r2SCAN+rVV10 gives monoclinic MgMnO2 (#11) a largest on-site spin moment of 4.464 μ_B. MVS predicts that monoclinic Na2MnGeO4 (#7) has a largest on-site spin moment of 4.478 μ_B. HSE12s gives a (100)-oriented film of Ca2CuFeO3S (about 8 Å thick, with aluminum in place of the outermost iron) a largest on-site spin moment of 4.127 μ_B. r2SCAN+rVV10 predicts that triclinic Ba2MnAs2O8 (#2) (remark: doubtful: it relaxed to a cell whose proportions differ from the given one's by over 8%) has a largest on-site spin moment of 4.286 μ_B. HSE03 predicts that a sheet of V2Sn3S10 (C2/m) (1 layer) (remark: doubtful: the cells may be in different spin or electronic states, so their differences needn't come from the stated change) has a largest on-site spin moment of 1.203 μ_B. PBEsol predicts that a Pd atom occupying a Ta lattice site in orthorhombic LaTaO4 (12.5% Pd-doped) (remark: doubtful: the cells may be in different spin or electronic states, so their differences needn't come from the stated change) has a largest on-site spin moment of 0.320 μ_B. PBEsol gives the (110) surface of YZrCo2 (P4/mmm) (6.8 Å film) (remark: doubtful) a largest on-site spin moment of 0.000 μ_B. HSE06 gives a Cr atom occupying a Cu lattice site (2-fold site) in paramelaconite (Cu4O3) (1/16 substitution) (remark: doubtful: differences from other cells or methods may come from unequal k-meshes, smearings or other settings) a largest on-site spin moment of 3.432 μ_B. LDA gives a neutral Ga antisite on the Sb site in monoclinic Ga3AlP2Sb2 (#5) (32-atom simulation cell) a largest on-site spin moment of 0.001 μ_B. HSE06 predicts that rhombohedral MgZnPbMnO6 (#146) has a largest on-site spin moment of 2.960 μ_B. PBEsol predicts that monoclinic SrAgCrTe3(001) surface (#11) (9.4 Å slab) has a largest on-site spin moment of 3.236 μ_B. r2SCAN+rVV10 predicts that orthorhombic RbKMn2Cl6 (#65) has a largest on-site spin moment of 4.550 μ_B.